DFT results

PBE predicts that Cr₃KTe₃ [P6₃/m] has a total magnetic moment per atom of 0.00 μB/atom.
PBEsol gives BiPd₆Pm [Fm3̄m] (remark: 4f moments left out) a total magnetic moment per atom of 0.00 μB/atom.
r2SCAN+rVV10 gives MnBr3 [R3] a total magnetic moment per atom of 1.00 μB/atom.
PBE gives Cd₃Ag₂Cs₃F₁₂ [P1] a total magnetic moment per atom of 0.00 μB/atom.
r²SCAN predicts that BeRb₂Te₂ [Ibam] has a total magnetic moment per atom of 0.00 μB/atom.
PBE predicts that Pt₃CuO₆ [Cmmm] has a total magnetic moment per atom of 0.00 μB/atom.
r²SCAN gives BiIn₅AuAg₂ [Ima2] a total magnetic moment per atom of 0.00 μB/atom.
r²SCAN gives TmRb₃S₃ [C2/m] (remark: 4f moments left out) a total magnetic moment per atom of 0.00 μB/atom.
r²SCAN predicts that GePN₃ [P2₁] has a total magnetic moment per atom of 0.00 μB/atom.
r²SCAN gives BeFeMnB [Pmc2₁] a total magnetic moment per atom of 1.03 μB/atom.
r²SCAN gives Ta2CH2 [P-3m1] a total magnetic moment per atom of 0.00 μB/atom.
r2SCAN+U predicts that LaMn3Cr4O12 [C2/c] has a total magnetic moment per atom of 1.20 μB/atom.
r²SCAN gives RbYO2 [R-3m] a total magnetic moment per atom of 0.00 μB/atom.
r2SCAN+rVV10 gives BaN₆ [P2₁/m] a total magnetic moment per atom of 0.00 μB/atom.
r2SCAN+U+rVV10 predicts that Fe₃Br₅F₂ [P2/m] has a total magnetic moment per atom of 0.00 μB/atom.
r²SCAN gives Mn₂OBr₂ [Fddd] a total magnetic moment per atom of 0.00 μB/atom.